We ran r2SCAN+rVV10 on Cs$_2$MgCdBr$_6$ (No. 166) and found that its electron occupation of the 5p subshell per cesium atom is 6.0, its cesium 5p band centre (filled states only, valence band top at zero) is -6.53 eV, its electron occupation of the 4d subshell per cadmium atom is 10, its cadmium 4d band centre (filled states only, valence band top at zero) is -7.21 eV, its electron occupation of the 4p subshell per bromine atom is 5.7 and its bromine 4p band centre (filled states only, valence band top at zero) is -1.24 eV.
We ran r²SCAN on Sr$_2$MgPd$_4$In$_3$ (No. 115) and found that its electron occupation of the 4d subshell per palladium atom is 9.5, its barycentre of the filled part of the Pd 4d band referenced to the Fermi energy is -3.04 eV, its electron occupation of the 5s subshell per indium atom is 1.4, its barycentre of the filled part of the In 5s band referenced to the Fermi energy is -5.73 eV, its electron occupation of the 5p subshell per indium atom is 2.4 and its barycentre of the filled part of the In 5p band referenced to the Fermi energy is -2.39 eV.